When perovskite SrHfO3 with 1 Ce for Hf in 8 formula units (stress-free, space group P-1, pseudocubic axes a ≤ b ≤ c) is calculated with PBEsol on r²SCAN+rVV10 geometries (remark: not checked against measurements), the average BEC of Ce along a is 5.25 e, the average Born dynamical charge of Ce along b is 5.21 e, the average dynamical effective charge of cerium in the c direction is 5.32 e, the average BEC of O along a is -2.72 e, the average Born dynamical charge of O along b is -2.74 e and the average dynamical effective charge of oxygen in the c direction is -2.73 e.